First-principles data

Be3CoO4 (I-42m, no. 121) by PBEsol+U → volume 8.0 Å³/atom
W4Se7Te (P3m1) by PBE+D3(BJ) → volume 20.4 Å³/atom